With SCAN, we obtain for Ru2SiP (P4/mmm) an average DOS within approximately ±0.2 eV of the Fermi level of 0.444 states/eV per atom.
Calculations on Ca3SrN2F2 (R-3m) with r2SCAN yield a conduction-band effective mass of 0.44 m0.
With GLLB-SC, we obtain for Sr3SbBr3 (Pm-3m) a calculated smallest valence-to-conduction band gap at the same k-point of 3.384 eV.
With HLE17, we obtain for HfZnN2 (P3m1) (under an applied pressure of 20 GPa) a calculated energy band gap of 2.68 eV.
Calculations on Ir2HfSc2 (P-3m1) (+2.25% uniaxial deformation along [11-20]) with r2SCAN yield a frequency of the lowest Γ-point optical mode (negative values denote imaginary frequencies) of 116.3 cm^-1.
With r2SCAN, we obtain for KRb2CsI4 (Cmmm) a Cs–neighbour distance averaged over the 6 closest atoms of 3.840 Å.
With HSE06, we obtain for K4H2ClBr (P2/m) (under an applied pressure of 6 GPa) a calculated energy band gap of 5.36 eV.
With r2SCAN, we obtain for PdCaTe (P-6m2) (remark: doubtful) a ρ_ab (phonon-limited, 300 K) of 118.4 μΩ cm, a 300 K lattice-scattering resistivity along c of 127.8 μΩ cm, an electron-phonon coupling constant λ of 0.269 and an electronic mean free path ℓ at 300 K of 7.801 nm.
With PBEsol, we obtain for MgZn3Se3Te (Amm2) (+1.5% biaxial strain in the (001) plane) a strain energy E_s of 2.137 meV/atom and an average in-plane stress (σ_xx + σ_yy)/2 (tensile > 0) of 0.911 GPa.
Calculations on Hg3Cd2STe4 (Cm) (-0.8% uniaxial deformation along [010]) with PBEsol yield a mean atomic volume of 32.2 Å3/atom.
Calculations on Fe2NiSi (Imm2) with PBEsol+DMFT yield a largest paramagnetic-state d-shell local moment at long times of 2.339 μ_B and a largest instantaneous d-shell moment m_inst of 2.601 μ_B.
With PBEsol, we obtain for Ga3InP3Sb (P3m1) (biaxially strained by +1.6% in the (11-20) plane) a mean atomic volume of 24.0 Å3/atom.